| Crystal | Symmetry | Method | Theoretical maximum solar cell efficiency for a film 50 nm thick [%] | Δn at 589 nm | Refractive index n (λ = 589 nm) | Computed optical absorption edge minus bandgap [eV] |
|---|---|---|---|---|---|---|
| ZrBrCl | R3m | an independent-particle absorption spectrum (r2SCAN+rVV10, shifted to HSE06's gap) | 11.5 | 3.088 | 4.82 | 0.72 |